DFT results

monoclinic HfO₂, averaged over directions
functional: PBEsol (partly with r2SCAN force constants) + Boltzmann transport (3- and 4-phonon scattering)
remark: not checked against measurements; the host's anharmonic force constants fit less well than usual
isotopically pure lattice thermal conductivity at 300 K: 13.2 W m-1 K-1

β-Pd₂As, r2SCAN structure
functional: r2SCAN + Boltzmann transport with a constant mean free path
remark: this method missed its lab check; the bands' parts of the mean Hall coefficient nearly cancel, so unequal scattering could change even its sign
ordinary R_H at 295 K (H ∥ a, low-field limit, negative if electron-like): 0.139 ×10⁻¹⁰ m³/C
ordinary weak-field Hall coefficient at 295 K with the field along the c axis (negative for electron-like carriers): 0.367 ×10⁻¹⁰ m³/C
direction-averaged ordinary low-field Hall coefficient R_H at 295 K (negative for electrons): 0.215 ×10⁻¹⁰ m³/C